Simulation summary

crystal & symmetry & system & theory & result \\
\hline
Na$_3$RhSi & #123 & - & r2SCAN & average C$_{abs}$/V of a small sphere in water (λ = 700–1350 nm) 11.3 μm² per μm³; average C$_{abs}$/V of a small sphere in water (λ = 400–700 nm) 49.5 μm² per μm³ \\
TiMoTc$_2$ & #225 & - & r2SCAN & average C$_{abs}$/V of a small sphere in water (λ = 700–1350 nm) 2.2 μm² per μm³; average C$_{abs}$/V of a small sphere in water (λ = 400–700 nm) 7.3 μm² per μm³ \\
Pt$_3$Si & #140 & - & r2SCAN & average C$_{abs}$/V of a small sphere in water (λ = 700–1350 nm) 4.0 μm² per μm³; average C$_{abs}$/V of a small sphere in water (λ = 400–700 nm) 12.1 μm² per μm³ \\
Na2PtIn & F-43m & wavelength: 633, thickness: 10 & PBE & average C$_{abs}$/V of a small sphere in water (λ = 700–1350 nm) 4.1 μm² per μm³; average interband ε$_2$ from 800 to 2500 nm 27.3 \\